DFT results

[r2SCAN+rVV10] amorphous Si₃N₄ surface with 4.3 NH₂ nm⁻² and 4.3 NH nm⁻², reaction N-[C4H8O]* + Mo(NtBu)2(NMe2)2 → N-Mo(NtBu)2(NMe2)* + [C4H8O]NMe2* (Mo(NtBu)2(NMe2)2 = bis(tert-butylimido)bis(dimethylamido)molybdenum) at a full inhibitor layer of butanal (bound by butanal → C4H8O*; 0.9 per nm²), 1.16 nm² of surface per supercell (remark: not checked against measurements; crowded by its periodic images; from a constrained structure, not a true saddle; its edge-sharing tetrahedra may be unusually reactive; one patch of a glass that a learned potential made; the slab has a lower form): activation energy Ea referenced to the adsorbed state = 5.30 eV
[rev-vdW-DF2//r2SCAN+rVV10] bare Cu(111) slab, reaction triazole → C2H2N3* + H* (by N-H scission; triazole = 1,2,4-triazole), 0.88 nm² of surface per supercell (remark: r2SCAN+rVV10 missed its lab check on barriers): activation energy Ea referenced to the adsorbed state = 1.03 eV, ETS − E(separated reactants) = 0.28 eV
[ωB97M-V//r2SCAN+rVV10 with a CCSD(T) cluster correction] amorphous SiO₂ with an areal OH density of 4.1 groups/nm², reaction O-H* + Si(nPr)(OMe)3 → O-Si(OMe)3* + C3H8 (first ligand exchange), slab model with a 1.45 nm² lateral cell (remark: r2SCAN+rVV10 missed its lab check on barriers; one patch of a glass that a learned potential made): Ea (relative to the adsorbed state) = 2.40 eV, saddle-point energy relative to the separated reactants = 0.94 eV, backward barrier from the adsorbed products = 3.50 eV, maximum uphill energy along the full pathway through desorption, from any state to any later one = 2.40 eV
[r2SCAN+rVV10] H-covered pseudomorphic Si₀.₅Ge₀.₅(001)-2×1 with the in-plane lattice of Si, film strain −2.0%, reaction H* + H* → H2(g) (recombinative desorption) at the two atoms of one dimer (Si-H and Si-H), slab model with a 2.36 nm² lateral cell (remark: this method missed its lab check on barriers; one random arrangement of the alloy): reaction barrier = 2.67 eV, backward barrier from the adsorbed products = 0.55 eV
[RPBE//r2SCAN+rVV10] (2×1)-reconstructed Si(100) carrying one H on every dimer atom, etch step Cl2(g) → Cl (on a further Si) + Cl (on the site's own Si and its neighbour Si), with the surface's Si-Si parted (the first reaction of Cl2 near the Si-H end group's bond of (*Si)2(*SiH)SiH), periodic surface cell, 1.18 nm² in area (remark: r2SCAN+rVV10 missed its lab check on barriers; another bond may react more easily): activation energy Ea, referenced to the adsorbed state = 0.40 eV, transition-state energy vs. reactants at infinite separation = 0.50 eV, reverse activation barrier, Ea,rev = 1.27 eV, overall energy barrier (largest energy rise from any state to any later state) = 0.50 eV
[r2SCAN+rVV10] Re(0001) at a terrace loading of 3.8 O/nm², etch step *ReO + *O → ReO2(g) (the Re is an adatom, and takes O from the terrace), periodic surface cell, 1.05 nm² in area (remark: not checked against measurements): activation energy Ea = 0.68 eV, backward barrier from the adsorbed product state = 0.44 eV
[rev-vdW-DF2//r2SCAN+rVV10] a-Al₂O₃ slab with 7.2 surface OH per nm², reaction MeSH → SMe* + H* (by S-H scission; MeSH = methanethiol), 1.11 nm² of surface per supercell (remark: r2SCAN+rVV10 missed its lab check on barriers; one patch of a glass that a learned potential made; the slab has a lower form): activation energy Ea referenced to the adsorbed state = 0.76 eV, ETS − E(separated reactants) = 0.02 eV
[HSE06-D3(BJ)//r2SCAN+rVV10] a-HfO₂ slab with 6.7 surface OH per nm², reaction pyrrole → NC4H4* + H* (by N-H scission), 1.19 nm² of surface per supercell (remark: r2SCAN+rVV10 missed its lab check on barriers; a higher saddle may lie on the way; an approximate top, which may be no true saddle; one patch of a glass that a learned potential made): activation energy Ea referenced to the adsorbed state = 0.58 eV, ETS − E(separated reactants) = -0.38 eV